1. Fe3B7O14 in Cc, monoclinic: r²SCAN+U energy offset ΔE to the next same-spin valence band 0.00 eV, separation of the valence-band edges of the two spin channels 0.97 eV
2. Ti7Cu4S16 in R3m, rhombohedral: r²SCAN (ρλ)_max (worst transport axis) 467 ×10⁻¹⁶ Ω m²